DFT results

formula, space group, method, energy separation between the two highest valence bands [eV]
Ta₂Ba₅O₉Cl₂, "P6₃/mmc, no. 194", r²SCAN, 0.00
BeHgS₂, "Pmn2₁, no. 31", r²SCAN, 0.44
K2NiCl6, Fm-3m, r2SCAN+U+rVV10, 0.00
C18H19N, C2, r2SCAN+rVV10, 0.01
WO₃, "Pbcn, no. 60", r²SCAN, 0.00
Y₂SrS₄, "Pnma, no. 62", r²SCAN, 0.02
AlNdGe₂O₇, "P2₁/c, no. 14", r²SCAN, 0.00
Au₂KRbF₈, "I4̄, no. 82", r²SCAN, 0.00
TiTeSe₄, "Imma, no. 74", r2SCAN+rVV10, 0.44
riotintoite (Al(SO₄)(OH)·3H₂O), -, r2SCAN+rVV10, 0.00
InLuBa₂Se₅, "Cmc2₁, no. 36", r2SCAN+rVV10, 0.01
BaKI₃, "Cmcm, no. 63", r2SCAN+rVV10, 0.04
C₁₇H₁₅NO₂S, "P1̄, no. 2", r2SCAN+rVV10, 0.11
SrHAsO₄, "P2/c, no. 13", r²SCAN, 0.00
C₁₁H₂₁N₃, "Cc, no. 9", r2SCAN+rVV10, 0.00
Bi₂Ca₂O₂Se₃, "C2/m, no. 12", r²SCAN, 1.31
Sn₃Ti₇O₂₀, "Cmmm, no. 65", r²SCAN, 0.05
ThTl₄Te₄, "C2/m, no. 12", r2SCAN+rVV10, 0.16
C₃₀H₄₀Br₂O₂S₂, "P1̄, no. 2", r2SCAN+rVV10, 0.47
In₂SrP₂, "P6₃/mmc, no. 194", r2SCAN+rVV10, 0.98
Sr₃Li₄Si₂N₆, "C2/m, no. 12", r²SCAN, 0.19
ZrRb₄S₄, "P4₂/nmc, no. 137", r2SCAN+rVV10, 0.00
C14H13NO3S, P-1, r2SCAN+rVV10, 0.07
MgNa₂S₂, "Ibam, no. 72", r²SCAN, 0.03
KTaAs₂O₈, "C2/m, no. 12", r²SCAN, 0.06
AuOCl, "R3̄, no. 148", r²SCAN, 0.00
KAlP2S7, C2, r²SCAN, 0.11
BaCu2Te2, I4/mmm, r2SCAN+rVV10, 0.04
TlInGeF6, P3m1, r²SCAN, 1.26
CaK₆Cl₈, "Fm3̄m, no. 225", r2SCAN+rVV10, 0.00
C₁₅H₁₃NO₃, "P1̄, no. 2", r2SCAN+rVV10, 0.19
Ba6Sc2W3O18, R-3m, r²SCAN, 0.00